Simulation summary

Q: What does r2SCAN+rVV10 give for a surface N atom (bonded to 2 H and Si, and to Hf of the adsorbate; donating 2 H bonds to N; level with the adsorbate-free surface's top heavy atom) beside intact adsorbed HfI4 on β-Si$_{3}$N$_{4}$(0001) surface with 6.0 NH$_{2}$ and 6.0 NH groups per nm² (coverage 0.67 per nm²)?
A: The shortest bond length N-H is 1.04 Å, the longest bond length N-H is 1.05 Å, the bond length N-Si is 1.82 Å, the bond length N-Hf (to the adsorbate) is 2.20 Å and the shortest hydrogen-bond length from H to its acceptor (donated to N) is 1.84 Å.

Task: estimate the r2SCAN+rVV10 result for a surface N atom (bonded to 2 H and Al, and to Al of the adsorbate; accepting an H bond from N, donating 2 H bonds to N; 0.1 Å above the adsorbate-free surface's top heavy atom) beside intact adsorbed AlMe3 on NH$_{2}$/NH$_{3}$-terminated AlN(0001) (3:1, one adsorbate on each top Al atom) (coverage 1.00 per nm²) (remark: the slab has an unscreened polarization field).
Answer: shortest bond length N-H 1.03 Å, longest bond length N-H 1.04 Å, bond length N-Al 1.95 Å, bond length N-Al (to the adsorbate) 2.09 Å, hydrogen-bond length from H to its acceptor (accepted from N) 2.23 Å and shortest hydrogen-bond length from H to its acceptor (donated to N) 1.88 Å

Q: What does r2SCAN+rVV10 give for an N atom (in C7H13HfN2; bonded to 2 H and Hf; accepting an H bond from O) of the adsorbed product of the step O-Hf(C5H5)(NMe2)2* + NH3 → O-Hf(C5H5)(NH2)(NMe2)* + HNMe2 (earlier: HfCp(NMe2)3 binds at O-H and loses NMe2 as HNMe2) on α-cristobalite SiO$_{2}$ (101) with silanol number α$_{OH}$ = 4.9 nm⁻² (single silanols) (coverage 0.61 per nm²) (remark: the product may have lower forms)?
A: The shortest bond length N-H is 1.01 Å, the longest bond length N-H is 1.02 Å, the bond length N-Hf is 2.06 Å, the hydrogen-bond length from H to its acceptor (accepted from O) is 1.76 Å and the height above the adsorbate-free surface's top heavy atom is 1.7 Å.